With r2SCAN, we obtain for R-niobia (space group C2/m) (-2% [001] uniaxial strain) (remark: without LO-TO splitting) a highest zone-center phonon frequency of 819 cm⁻¹. As measured, unstrained Nb2O5 (N, C2/m) has a highest zone-centre phonon of 995 cm⁻¹ (298 K).